Compound  System  Functional  Remark  Result
reaction Ir(acac)* + H* → Ir* + Hacac* on Al/Ir-terminated IrAl(110)  Hacac: acetylacetone (enol), acac: acetylacetonate  rev-vdW-DF2  -  Ir–O distance in the transition state, breaking bond 3.64 Å; O-H bond length in the transition state (forming bond) 1.19 Å; imaginary frequency of the transition state (magnitude, rigid slab) 1007 cm^-1; net adsorbate charge at the transition state from Bader analysis -1.77 e; ZPVE correction to the forward barrier height -0.06 eV
dissociation of Ir(acac)(CO)* into Ir(CO)* and acac* on the Ir(211) surface  acac: acetylacetonate  rev-vdW-DF2  the barrier may be too low, as DFT didn't follow the whole path  Ir–O distance in the transition state, breaking bond 3.61 Å; imaginary frequency of the transition state (magnitude, rigid slab) 55 cm^-1; net adsorbate charge at the transition state from Bader analysis -0.30 e; ZPVE correction to the forward barrier height -0.02 eV